r²SCAN+rVV10 predicts that V_O near the interface of amorphous SiO2 deposited on monolayer MoS2 (2.5 Å into the amorphous SiO2 from interface 1, total charge 0, reaction: Si-Si + HCl → Si-Cl + H-Si) (remark: one path at one site in one model; not checked against measurements) has an energy of the initial state with respect to the neutral site plus free HCl of -0.56 eV, an ETS relative to neutral site + HCl(g) of 0.27 eV and an EFS − E(site⁰) − E(HCl, gas) of -2.64 eV.